HfO2 (space group Pca21), C on O's site next to Zr on Hf's site, charge -1, spin 1/2, on the O site with 4 Hf at a mean 2.18 Å, about C1 symmetry, nucleus: Hf with 6 O at 2.08 to 2.31 Å and 1 C at 2.22 Å, 2.22 Å from the atom with the most spin
functional: HSE06
remark: this charge is never the stable one; the electron may be partly the host's own; the isotropic part lacks core polarization
¹⁷⁷Hf principal hyperfine coupling constant (smallest in magnitude): 69.4 MHz
hafnium-177 hyperfine interaction tensor eigenvalue with the middle absolute value: 70.6 MHz
largest-magnitude principal value of the ¹⁷⁷Hf hyperfine tensor: 105 MHz